Computed values

Y2Mn2CoNiGe4 [C222] by PBEsol+DMFT -> max. long-lived d moment (PM state) 2.910 μ_B, largest instantaneous d-shell moment m_inst 3.214 μ_B
K2TlVSe4 [I-42m], +2% uniaxial strain along [001] by PBEsol+DMFT -> max. long-lived d moment (PM state) 0.046 μ_B, largest instantaneous d-shell moment m_inst 1.736 μ_B
tetragonal Ga₂NbMg [P4/mmm, tetragonal] by PBEsol+DMFT -> max. long-lived d moment (PM state) 0.138 μ_B, largest instantaneous d-shell moment m_inst 1.724 μ_B, quasiparticle mass enhancement 1.099
Co2Pt8ZnCd [I4/mmm], at 5 GPa by PBEsol+DMFT -> max. long-lived d moment (PM state) 1.611 μ_B, largest instantaneous d-shell moment m_inst 1.945 μ_B, quasiparticle mass enhancement 2.872
tetragonal Zn₂MnBa₂As₂O₂ [I4/mmm, tetragonal], +1% biaxial strain in the (001) plane, other dimensions held by PBEsol+DMFT -> max. long-lived d moment (PM state) 4.704 μ_B, largest instantaneous d-shell moment m_inst 4.732 μ_B
cubic NiBa₂SeO₆ [Fm3̄m, cubic] by PBEsol+DMFT (remark: not the ground state) -> max. long-lived d moment (PM state) 1.805 μ_B, largest instantaneous d-shell moment m_inst 1.863 μ_B
V3PtN [Pm-3m] by PBEsol+DMFT -> max. long-lived d moment (PM state) 0.384 μ_B, largest instantaneous d-shell moment m_inst 1.889 μ_B, quasiparticle mass enhancement 1.507
tetragonal ZnRuTi₂ [P4/mmm, tetragonal] by PBEsol+DMFT -> max. long-lived d moment (PM state) 0.080 μ_B, largest instantaneous d-shell moment m_inst 1.644 μ_B, quasiparticle mass enhancement 1.167